First-principles data

| Formula | Space group | System | Theory | Result |
|---|---|---|---|---|
| Cu4Pd3Ir | P4/mmm | - | r²SCAN | N(E) within ~0.2 eV of E_F 0.889 states/eV per atom |
| Ge2S3Se | Cm | - | HSE06+D3(BJ) | calculated bandgap energy 2.5 eV |
| Ni2CuAgC8N8 | Amm2 | - | r²SCAN+D3(BJ) | total magnetic moment per atom 0.1 μ_B/atom |
| Au2RbCs3P2 | Pm | +1.5% biaxial strain in the (001) plane | r²SCAN | maximum distance from P to its first-shell neighbors 2.401 Å |